Computed values

| formula | symmetry | case | method | strain normal to the (0001) plane [%] |
|---|---|---|---|---|
| TiMn2 Laves phase | - | +2% biaxial strain parallel to (0001) | PBEsol | -1.899 |
| Ir-Co compound IrCo | R-3m | -0.5% biaxial strain parallel to (0001) | PBEsol | 0.246 |
| MgZnSSe | P3m1 | +1% biaxial strain parallel to (0001) | PBE | -0.681 |
| Hf2PtNiSn2 | R3m | -0.75% biaxial strain in the (0001) plane | PBEsol | 0.575 |
| HfNb4C2N3 | R3m | -1.6% biaxial strain parallel to (0001) | PBEsol | 1.406 |
| TaMoCo6 | P-6m2 | -2.25% biaxial strain in the (0001) plane | PBEsol | 1.409 |
| beta-GaSe | P63/mmc | +1.6% biaxial strain in the (0001) plane | PBE+D3(BJ) | -0.818 |
| hafnium zirconium carbide (Hf4ZrC5) | R-3m | -0.75% biaxial strain parallel to (0001) | PBEsol | 0.428 |
| Ge7SiC8 | P3m1 | -1.6% biaxial strain parallel to (0001) | rev-vdW-DF2 | 0.298 |
| Mo-Cu compound MoCu5 | R-3c | +3% biaxial strain parallel to (0001) | LDA | -2.722 |
| Mg6S3Te2Se | P31m | +1% biaxial strain parallel to (0001) | PBE | -0.910 |
| SnGe2SeTe2 | P3m1 | +1.5% biaxial strain parallel to (0001) | PBEsol | -1.526 |
| yttrium indium nitride (Y3InN4) | R-3m | +1.2% biaxial strain parallel to (0001) | PBE | -0.628 |
| cobalt nickel silicide (CoNi3Si4) | R3 | +3% biaxial strain parallel to (0001) | PBE | -2.744 |
| RuCu4Al10 | R-3m | +0.8% biaxial strain in the (0001) plane | PBEsol | -0.621 |
| Ga8P3NAs4 | R3m | +0.75% biaxial strain parallel to (0001) | PBEsol | -0.350 |
| W2MoN3 | R3 | +1.6% biaxial strain in the (0001) plane | PBEsol | -1.245 |
| hafnium zirconium vanadium selenide (Hf2ZrVSe8) | P-3m1 | -1% biaxial strain parallel to (0001) | PBE+D3(BJ) | 0.519 |
| aluminum gallium oxide (Al3GaO6) | R-3 | -2% biaxial strain parallel to (0001) | PBEsol | 1.168 |
| gallium aluminum nitride (GaAlN2) | P3m1 | +0.8% biaxial strain parallel to (0001) | PBEsol | -0.421 |
| Au-Cu-Sn compound Au2CuSn3 | P63/mcm | +2% biaxial strain parallel to (0001) | PBEsol | -1.101 |
| zirconium tungsten carbide (ZrWC2) | P-6m2 | +2% biaxial strain parallel to (0001) | PBEsol | -0.683 |
| indium gallium aluminum antimonide (InGaAl4Sb6) | P3m1 | -0.8% biaxial strain parallel to (0001) | PBE | 0.417 |
| In3GaO6 | R3 | -1% biaxial strain in the (0001) plane | PBE | 0.939 |